{"compound": "H-elimination step cyclo[C(CC)CHCHCCHCH]* → cyclo[C(CC)CCHCCHCH]* + H* on an Ru(101̄1) slab", "method": "optB88-vdW//rev-vdW-DF2", "remark": "the same calculation in rev-vdW-DF2 missed its lab check", "activation barrier from the adsorbed reactant [eV]": 0.83}
{"compound": "dissociation of adsorbed CH₃CHCH into adsorbed CH₂CHCH and H on Si/Ti-terminated C54 TiSi₂(131) (a < b < c setting)", "method": "rev-vdW-DF2", "remark": "this method missed its lab check", "activation barrier from the adsorbed reactant [eV]": 0.32}
{"compound": "splitting of chemisorbed AlBrI₂ into adsorbed AlBrI and an iodine adatom on Al-terminated Al₃Ti(110)", "method": "optB88-vdW//rev-vdW-DF2", "remark": "the same calculation in rev-vdW-DF2 missed its lab check", "activation barrier from the adsorbed reactant [eV]": 0.03, "energy of the transition state relative to the gas-phase reactant [eV]": -2.29}
{"compound": "elementary step cyclo[CH(CH₂CH₃)CH₂CH₂CH₂CH₂]* → cyclo[C(CH₂CH₃)CH₂CH₂CH₂CH₂]* + H* on the Al/Ni-terminated NiAl(110) surface", "method": "optB88-vdW//rev-vdW-DF2", "remark": "the same calculation in rev-vdW-DF2 missed its lab check; the barrier may be too low, as DFT didn't follow the whole path", "activation barrier from the adsorbed reactant [eV]": 1.59, "energy of the transition state relative to the gas-phase reactant [eV]": 0.91}
{"compound": "Rh(C₂H₅)(CO)₂(ads) → Rh(C₂H₄)(CO)₂(ads) + H(ads) on the Rh(111) surface", "method": "r²SCAN+rVV10//rev-vdW-DF2", "remark": "the same calculation in rev-vdW-DF2 missed its lab check; the slab's lower magnetic state isn't used; further bonds break past the saddle", "activation barrier from the adsorbed reactant [eV]": 0.46}
{"compound": "splitting of chemisorbed CH₂OH into adsorbed HCHO and a hydrogen adatom on Si-terminated CoSi₂(111)", "method": "optB88-vdW//rev-vdW-DF2", "remark": "the same calculation in rev-vdW-DF2 missed its lab check", "activation barrier from the adsorbed reactant [eV]": 0.89}
{"compound": "the reaction H2O* → OH* + H* on Si-terminated MnP-type RhSi(011) (axes b < a < c)", "method": "r²SCAN+rVV10//rev-vdW-DF2", "remark": "the same calculation in rev-vdW-DF2 missed its lab check", "activation barrier from the adsorbed reactant [eV]": 0.31, "energy of the transition state relative to the gas-phase reactant [eV]": -0.46}
{"compound": "Al(N(CH₃)₂)F₂* → Al(N(CH₃)₂)F* + F* on the Al-terminated RuAl(100) surface", "method": "RPBE//rev-vdW-DF2", "activation barrier from the adsorbed reactant [eV]": 1.12, "energy of the transition state relative to the gas-phase reactant [eV]": -0.82}
{"compound": "the reaction Mo(N(CH3)2)2(NH)* → Mo(N(CH3)2)2N* + H* on Mo/N-terminated β-Mo2N(001)", "method": "r²SCAN+rVV10//rev-vdW-DF2", "remark": "the same calculation in rev-vdW-DF2 missed its lab check", "activation barrier from the adsorbed reactant [eV]": 0.84}
{"compound": "the reaction SiHCl* → SiCl* + H* on Si-terminated tetragonal WSi2(112)", "method": "optB88-vdW//rev-vdW-DF2", "remark": "the same calculation in rev-vdW-DF2 missed its lab check; the barrier may be too low, as DFT didn't follow the whole path", "activation barrier from the adsorbed reactant [eV]": 0.64}
{"compound": "cyclo[CCHCHCHCH]* → CHCHCHCCH* on Si-terminated NiSi₂(111)", "method": "r²SCAN+rVV10//rev-vdW-DF2", "remark": "the same calculation in rev-vdW-DF2 missed its lab check", "activation barrier from the adsorbed reactant [eV]": 2.05}
{"compound": "SiF₃CH₃(ads) → CH₃(ads) + SiF₃(ads) on Si-terminated t-MoSi₂(112)", "method": "optB88-vdW//rev-vdW-DF2", "remark": "the same calculation in rev-vdW-DF2 missed its lab check", "activation barrier from the adsorbed reactant [eV]": 1.61, "energy of the transition state relative to the gas-phase reactant [eV]": 1.22}